First-principles data

compound; method; remark; result
CuAlS2 (101)/BaMg2Bi2 (10-11); r²SCAN+rVV10; -; "work of separation 0.662 J/m²; shortest distance across 2.54 Å; interface dipole 0.836 eV"
Fd-3m Ge(110) on Pm-3m Ca3SnO(110); r²SCAN+rVV10; -; "work of separation 1.63 J/m²; shortest distance across 2.57 Å; interface dipole 2.48 eV"
P-6m2 MoC(10-10) on Im-3m W(100); r²SCAN+rVV10; -; "work of separation 6.01 J/m²; shortest distance across 2.01 Å; contact potential 1.03 eV"
Nb (110) coating on Al2O3 (0001) (corundum structure); r²SCAN+rVV10; this method failed a lab check: a work of adhesion's change between two substrates; "work of separation 1.74 J/m²; work of adhesion (at most twice the metal's surface energy) 1.74 J/m²; contact angle 107 degrees"
Sb2Se3 (100)/Ag2SeO4 (011); r²SCAN+rVV10; -; "work of separation 0.480 J/m²; shortest distance across 2.63 Å; interface dipole -0.929 eV"
Ti2AlC (0001)/LiC (112); r²SCAN+rVV10; this method failed a lab check: work of separation; work of separation 2.62 J/m²
InAs (100)/ScNiSb (100), coincidence cell 3; r²SCAN+rVV10; -; "work of separation 2.06 J/m²; shortest distance across 2.37 Å; interface dipole 0.284 eV"
SrAg5 (10-10)/MnIr (101); r²SCAN+rVV10; -; "work of separation 2.47 J/m²; shortest distance across 2.68 Å; contact potential -0.875 eV"
P-3m1 Sb2Te(0001) on P63/mmc Ru(0001), fit 3; r²SCAN+rVV10; -; "work of separation 1.95 J/m²; shortest distance across 2.53 Å; contact potential -0.488 eV"
Co2MnSi (111)/Au (100), coincidence cell 3; r²SCAN+rVV10; -; "work of separation 3.35 J/m²; shortest distance across 2.55 Å; contact potential -0.950 eV"
Na (110)/NiGe (001); r²SCAN+rVV10; -; "work of separation 1.38 J/m²; shortest distance across 2.71 Å; contact potential -1.62 eV"
RbTmS2 (0001)/Zn3Mo2O9 (001); r²SCAN+rVV10; -; "work of separation 0.302 J/m²; shortest distance across 3.00 Å; interface dipole -3.24 eV"
Rb2SnCl6 (110)/ZnSe (110); r²SCAN+rVV10; -; "work of separation 0.105 J/m²; shortest distance across 2.68 Å; interface dipole -0.428 eV"
CdF2 (110)/CuGaS2 (101), coincidence cell 2; r²SCAN+rVV10; -; "work of separation 0.979 J/m²; shortest distance across 1.86 Å; interface dipole -1.21 eV"
Fm-3m Pt(110) on Pm-3m HfRu(110); r²SCAN+rVV10; -; "work of separation 5.06 J/m²; shortest distance across 2.55 Å; contact potential 0.947 eV"
Co(0001) on MgAl2O4(001) (spinel structure); r²SCAN+rVV10; this method failed a lab check: a work of adhesion's change between two substrates; "work of separation 0.910 J/m²; work of adhesion (at most twice the metal's surface energy) 0.914 J/m²; contact angle 130 degrees"